formula; space group; case; method; remark; result
Pd4Bi; R-3m; (0001) surface; the study of adsorption in HSE06 (starting from r2SCAN's structures); -; "HSE06-calculated hydrogen adsorption energy ΔE_H -0.68 eV; HSE06-calculated sulfur adsorption energy ΔE_S -0.47 eV; hydrogen adsorption energy minus sulfur adsorption energy with the HSE06 hybrid functional -0.21 eV"
Co8WO4(SO4)7; Cmm2; -; r2SCAN+U; -; V/N 11.5 Å^3/atom
CsCl-type RuSi; Pm-3m; (110) surface; RPBE; on (110), nearest to Ru; dissociative adsorption barrier of gas-phase H2 (RPBE) 0.17 eV
antiperovskite SnSr3O; Pm-3m, No. 221; (211) surface; r2SCAN+rVV10; -; work function φ 2.24 eV
cubic NiHfGe; F-43m, No. 216; -; r2SCANh; -; heat of formation -0.85 eV/atom
rhombohedral NiFe3NbSc; R3m, No. 160; (01-12) surface; r2SCAN; -; surface energy σ 2.28 J m-2
orthorhombic HfSb; Cmcm, No. 63; -; r2SCAN; -; V/N 23.7 Å^3/atom
hexagonal MnTiGe; P-62m, No. 189; -; r2SCAN; -; "mass per unit volume 6.37 g/cm3; decomposition energy (negative if stable) -95 meV/atom; cohesive energy Ec 4.51 eV/atom; D(EF) 0.36 per eV per atom"
cubic ZnNi2Si; Fm-3m, No. 225; -; r2SCAN; -; "shear modulus of elasticity 55 GPa; E-modulus 150 GPa"
hexagonal WFeN2; P6_3/mmc, No. 194; -; r2SCAN; -; net magnetic moment μ 1.00 μB/atom
Cs2AgYBr4Cl2; I4/mmm; (213) surface; r2SCAN+rVV10; perhaps lowered by a distortion; surface energy σ 0.30 J m-2
monoclinic WZrTeO8; P2, No. 3; -; r2SCAN; -; incompressibility 104 GPa
monoclinic Ca2SrGeI2; C2/m, No. 12; -; r2SCAN+rVV10; -; incompressibility 25 GPa
Mg11InSe8S4; P1; (1-10) surface; r2SCAN; -; surface energy σ 0.51 J m-2
tetragonal Mg38GeO40; I4/m, No. 87; -; HSE06; -; net magnetic moment μ 0.00 μB/atom
Mg2VB5; Cmcm; (170) surface; r2SCAN; -; work function φ 3.86 eV